Computed values

hybrid DFT (HSE06) predicts that NiAu2F8(010) surface (space group P2_1/c, No. 14) (outermost layer F, subsurface AuF2 (out of AuF3), F (out of AuF3) and Ni, from the bulk band edges) has an ionisation energy of 10.27 eV.

DFT (r2SCAN) gives the (010) surface of orthorhombic ZnSb (space group Pbca) (ending in Zn over Sb, from the bulk band edges) an ionisation energy of 4.43 eV.